We ran MACE-MPA-0+D3(BJ) (machine-learned potential) on AlGaLu2O6 (No. 187) and found that its B_0 is 172 GPa.